Simulation summary

Formula; Case; Theory; Remark; Initial-state ΔBE(O 1s) vs. the O mean in the defect-free film [eV]; O 1s binding energy shift in the initial-state approximation, relative to the same atom without the defect [eV]
a-InGaZnO (In:Ga:Zn = 1:2:1); "O atom (bonded to 2 Ga and 1 Zn; 3.78 Å from the defect) at interstitial H (charge -1; as a hydroxyl; nearest metals Zn at 2.3 Å, Ga at 2.6 Å, In at 2.7 Å, In at 2.7 Å and In at 2.8 Å)"; r²SCAN; "not checked against measurements; a learned potential made the glass; metals trap two of the electrons, and in HSE06 such forms are almost never as stable as charge +1; includes a lasting rearrangement of the glass; without the cell's charged background, about 0.2 eV higher per unit of positive charge; with the core hole its sign may differ"; 0.00; 0.07
non-crystalline In-Ga oxide of metal composition In:Ga = 2:1; "O atom (bonded to 2 In and 1 Ga; 2.70 Å from the defect) at an O vacancy (charge 0; the missing O was bonded to 3 In; nearest metals In at 1.7 Å, In at 2.0 Å, In at 2.2 Å, In at 3.2 Å and In at 3.3 Å)"; r²SCAN; "not checked against measurements; a learned potential made the glass; with the core hole its sign may differ"; 0.19; 0.25
amorphous In-Ga-Zn oxide (In:Ga:Zn = 10:1:1); "O atom (bonded to 3 In and 1 Ga; 3.02 Å from the defect) at interstitial H (charge +1; as a hydroxyl; nearest metals In at 2.6 Å, Ga at 2.7 Å, In at 2.7 Å, In at 3.3 Å and In at 3.4 Å)"; r²SCAN; "not checked against measurements; a learned potential made the glass; includes a lasting rearrangement of the glass; without the cell's charged background, about 0.2 eV higher per unit of positive charge; with the core hole its sign may differ"; 0.56; 0.42
In2O3 (amorphous); "O atom (bonded to 4 In; 3.67 Å from the defect) at interstitial H (charge -1; as H on metal; nearest metals In at 1.9 Å, In at 2.0 Å, In at 2.8 Å, In at 3.3 Å and In at 3.6 Å)"; r²SCAN; "not checked against measurements; a learned potential made the glass; usually not the lowest form at this charge; without the cell's charged background, about 0.2 eV higher per unit of positive charge; with the core hole its sign may differ"; -0.24; -0.08
non-crystalline In-Zn oxide of metal composition In:Zn = 1:5; "O atom (bonded to 4 Zn; 3.19 Å from the defect) at an O vacancy holding two H (charge +2; as one H on metal and a hydroxyl; the missing O was bonded to 2 In and 2 Zn; nearest metals Zn at 1.9 Å, Zn at 1.9 Å, In at 2.6 Å, In at 2.9 Å and Zn at 3.3 Å)"; r²SCAN; "not checked against measurements; a learned potential made the glass; without the cell's charged background, about 0.2 eV higher per unit of positive charge; with the core hole its sign may differ"; 0.02; -0.06
amorphous In-Ga-Zn oxide (In:Ga:Zn = 3:1:1); "O atom (bonded to 3 In and 1 Zn; 3.99 Å from the defect) at an O vacancy holding one H (charge +1; as H on metal; the missing O was bonded to 4 In; nearest metals In at 2.1 Å, In at 2.3 Å, In at 2.3 Å, In at 2.5 Å and In at 3.1 Å)"; r²SCAN; "not checked against measurements; a learned potential made the glass; without the cell's charged background, about 0.2 eV higher per unit of positive charge; with the core hole its sign may differ"; 0.01; -0.08
non-crystalline In-Ga oxide of metal composition In:Ga = 1:2; "O atom (bonded to 3 Ga; 2.77 Å from the defect) at interstitial H (charge +1; as a hydroxyl; nearest metals Ga at 2.2 Å, Ga at 2.4 Å, Ga at 2.5 Å, In at 2.9 Å and Ga at 3.3 Å)"; r²SCAN; "not checked against measurements; a learned potential made the glass; without the cell's charged background, about 0.2 eV higher per unit of positive charge; with the core hole its sign may differ"; 0.51; 0.27
non-crystalline In-Ga oxide of metal composition In:Ga = 1:1; "O atom (bonded to 2 In and 1 Ga; 2.88 Å from the defect) at an O vacancy holding two H (charge 0; as two H on metals; the missing O was bonded to 3 Ga; nearest metals Ga at 1.6 Å, Ga at 2.1 Å, Ga at 2.4 Å, In at 3.3 Å and Ga at 3.4 Å)"; r²SCAN; "not checked against measurements; a learned potential made the glass; includes a lasting rearrangement of the glass; with the core hole its sign may differ"; -0.29; -0.22
non-crystalline Ga-Zn oxide of metal composition Ga:Zn = 1:2; "O atom (bonded to 1 Ga and 2 Zn; 3.89 Å from the defect) at an O vacancy holding two H (charge +2; as one H on metal and a hydroxyl; the missing O was bonded to 1 Ga and 3 Zn; nearest metals Ga at 1.7 Å, Zn at 2.1 Å, Zn at 2.3 Å, Zn at 2.9 Å and Ga at 3.4 Å)"; r²SCAN; "not checked against measurements; a learned potential made the glass; without the cell's charged background, about 0.2 eV higher per unit of positive charge; with the core hole its sign may differ"; -0.08; 0.00
InGaZnO4 (amorphous); "O atom (bonded to 1 In and 2 Zn; 3.32 Å from the defect) at an O vacancy (charge +2; the missing O was bonded to 4 Zn; nearest metals Zn at 2.3 Å, Zn at 2.4 Å, Zn at 2.4 Å, Zn at 3.3 Å and Zn at 3.4 Å)"; r²SCAN; "not checked against measurements; a learned potential made the glass; without the cell's charged background, about 0.2 eV higher per unit of positive charge; with the core hole its sign may differ"; -0.37; 0.16
a-InGaZnO (In:Ga:Zn = 1:1:4); "O atom (bonded to 2 Ga and 2 Zn; to 2 Ga and 1 Zn without the defect; 3.27 Å from the defect) at an O vacancy (charge 0; the missing O was bonded to 2 Ga and 2 Zn; nearest metals Ga at 1.5 Å, Ga at 1.6 Å, Zn at 2.5 Å, Zn at 2.8 Å and Zn at 3.3 Å)"; r²SCAN; "not checked against measurements; a learned potential made the glass; includes a lasting rearrangement of the glass; with the core hole its sign may differ"; 0.27; -0.10
a-InGaZnO (In:Ga:Zn = 1:4:1); "O atom (bonded to 3 Ga; to 1 In and 3 Ga without the defect; 2.95 Å from the defect) at an O vacancy (charge +2; the missing O was bonded to 2 Ga and 1 Zn; nearest metals Ga at 2.3 Å, Zn at 2.4 Å, Ga at 2.6 Å, Ga at 3.5 Å and Ga at 3.6 Å)"; r²SCAN; "not checked against measurements; a learned potential made the glass; without the cell's charged background, about 0.2 eV higher per unit of positive charge; with the core hole its sign may differ"; -0.02; 0.09
non-crystalline In-Zn oxide of metal composition In:Zn = 2:1; "O atom (bonded to 3 In and 1 Zn; 3.19 Å from the defect) at an O vacancy (charge 0; the missing O was bonded to 3 In and 1 Zn; nearest metals In at 2.0 Å, In at 2.1 Å, In at 2.5 Å, Zn at 2.8 Å and In at 3.0 Å)"; r²SCAN; "not checked against measurements; a learned potential made the glass; it may ionize in a larger cell; with the core hole its sign may differ"; 0.39; 0.08
non-crystalline In-Zn oxide of metal composition In:Zn = 1:2; "O atom (bonded to 1 In and 3 Zn; 3.17 Å from the defect) at interstitial H (charge +1; as a hydroxyl; nearest metals Zn at 2.3 Å, Zn at 2.5 Å, Zn at 2.5 Å, In at 2.6 Å and Zn at 2.7 Å)"; r²SCAN; "not checked against measurements; a learned potential made the glass; without the cell's charged background, about 0.2 eV higher per unit of positive charge; with the core hole its sign may differ"; 0.33; 0.35
non-crystalline Ga-Zn oxide of metal composition Ga:Zn = 1:5; "O atom (bonded to 4 Zn; 3.78 Å from the defect) (the higher in shift of 2 such) at interstitial H (charge -1; as a hydroxyl; nearest metals Zn at 2.3 Å, Zn at 2.4 Å, Zn at 2.6 Å, Ga at 2.6 Å and Zn at 2.6 Å)"; r²SCAN; "not checked against measurements; a learned potential made the glass; metals trap two of the electrons, and in HSE06 such forms are almost never as stable as charge +1; includes a lasting rearrangement of the glass; without the cell's charged background, about 0.2 eV higher per unit of positive charge; with the core hole its sign may differ"; -0.06; -0.18
a-InGaZnO (In:Ga:Zn = 3:1:2); "O atom (bonded to 2 In, 1 Ga and 1 Zn; 3.73 Å from the defect) at an O vacancy (charge 0; the missing O was bonded to 3 In and 1 Ga; nearest metals In at 1.9 Å, In at 2.1 Å, In at 2.3 Å, Ga at 2.9 Å and Zn at 3.3 Å)"; r²SCAN; "not checked against measurements; a learned potential made the glass; with the core hole its sign may differ"; -0.16; 0.01